Simulation summary

Crystal, Symmetry, Case, Theory, Average DOS within approximately ±0.2 eV of the Fermi level [states/eV per atom], Average Fermi velocity [10⁵ m/s]
YS, Fm-3m, on the lattice of LaS, DFT (PBEsol), 0.561, 7.293